HSE06 predicts that a vacancy–W defect pair (Va<sub>In</sub>–W<sub>In</sub>) in bixbyite In<sub>2</sub>O<sub>3</sub> (Ia-3, cubic) (charge +1, spin 1/2, on the In site with 6 O at a mean 2.18 Å and the In site with 6 O at a mean 2.19 Å, about C1 symmetry, nucleus: In with 6 O at 2.15 to 2.20 Å, 4.51 Å from the atom with the most spin) (remark: this charge is never the stable one; the isotropic part lacks core polarization) has a ¹¹⁵In isotropic hyperfine constant of -20.9 MHz and an anisotropic ¹¹⁵In hyperfine interaction constant b (A∥ = a + 2b) of 1.08 MHz.